Simulation summary

Within PBE0, Al on Hf's site next to Ba on Hf's site in monoclinic HfO2 [P21/c] (remark: the host may rearrange around Al_Hf–Ba_Hf(-1)) is found to have a transition level above valence band (-1/-3) of 2.69 eV.